Computed values

| crystal | space group | case | theory | remark | common logarithm of the equilibrium pair formation constant at 100 °C (pairs over the product of unbound solutes, each normalised per host atom, at infinite dilution) | common logarithm of the equilibrium pair formation constant at 400 °C (pairs over the product of unbound solutes, each normalised per host atom, at infinite dilution) |
|---|---|---|---|---|---|---|
| Cu | Fm$\bar{3}$m | substitutional Ni-Cl pair (both on Cu sites), 108-atom host supercell | PBEsol on rescaled r²SCAN geometries | not checked against measurements; only an order of magnitude, with no vibrational entropy | 1.8 | 1.7 |
| Mo | Im$\bar{3}$m | complex of an interstitial C atom and a substitutional S_Mo defect, 108-atom host supercell | RPBE on rescaled r²SCAN geometries | not checked against measurements; the interaction reaches far, so further shells and periodic images may matter; only an order of magnitude, with no vibrational entropy | 10.2 | 5.4 |